Calculated properties

Crystal  Symmetry  Case  Functional  Remark  Result
amorphous HfO2 layer between (001)-oriented TiN electrodes  -  O atom (bonded to 3 Hf at 2.04 to 2.28 Å; 3.4 Å from the defect's centre; 5.2 Å into the amorphous HfO2 from the electrode's outer plane) at N on O's site (2.4 Å into the amorphous HfO2 from the electrode's outer plane) in a stack  r2SCAN meta-GGA  one small model of the interface; the stack has a lower, rebuilt form; includes a wider rearrangement of the stack  topological (Bader) charge of O in the ground state -1.37 e; screening charge (electrons gained) on the core-hole atom in bands within roughly 1 eV of EF 0.00
diamond cubic Si  Fd-3m  Al on Si's site next to Te on Si's site, charge 0, spin 1/2, about C3v symmetry, nucleus: Al with 3 Si at 2.40 Å and 1 Te at 2.69 Å, part of the defect, 4.27 Å from the atom with the most spin  DD-PBE0 on HSE06 geometries  the cell is far too small for this state  aluminum-27 nuclear quadrupole coupling eQV_zz/h 19.4 MHz; atomic spin population (Voronoi partitioning) 0.016 electrons